Simulation summary

ordered Sn₀.₅Ge₀.₅Te, free-standing 2D crystal, bilayer, parallel stacking, Sn above subsurface Te by mTASK => D(E) averaged from about 0.2 eV below to about 0.2 eV above EF 0.166 states/eV per atom
LaPtCuZn₂ (No. 129) by r2SCAN meta-GGA (remark: doubtful) => lattice parameter c 10.86 angstrom
MgZnO2 (P3m1), 1 + 1 superlattice by optB86b-vdW => bulk modulus B0 129 GPa
Ni2ZrTi (C2/m), 2 + 2 superlattice by GGA-PBEsol => formation energy from the elements -0.4 eV/atom
NKN (KNaNb₂O₆) (No. 123), 1/1 SL by BEEF-vdW => theoretical energy band gap 1.7 eV
Co₂PtPdCuSi (No. 115), 2/2 SL by BEEF-vdW => D(E) averaged from about 0.4 eV below to about 0.4 eV above EF 1.004 states/eV per atom, spin polarization P close to the Fermi level -65.45 %, largest local spin magnetic moment μ_spin 1.873 Bohr magnetons
2H-niobium(IV) sulfide by HSE06+D3(BJ) => mean atomic volume 18 Å³/atom
Pd₂Pt₂NiCu₃ (No. 123), 2/2 SL by HSE06 hybrid DFT (remark: doubtful: it includes the strain energy of another functional's geometry) => formation energy from the elements -0.2 eV/atom